Simulation summary

According to PBEsol ΔSCF on r²SCAN+rVV10 geometries, a Si atom (bonded to H and 3 Cl, and to N of the surface) of intact adsorbed SiHCl3 on (2×1)-reconstructed Si(100) surface with one Si–NH2 and one Si–H per dimer, all Si–NH2 on the same side of the row (coverage 0.85 per nm²) (remark: its lab check passed, but had no case like this) has a Si 2p3/2 binding energy (referenced to the vacuum level of the adsorbate-free surface, calibrated to one measured line) of 106.46 eV and a Si 2p3/2 core-level shift with respect to the substrate line of 3.07 eV.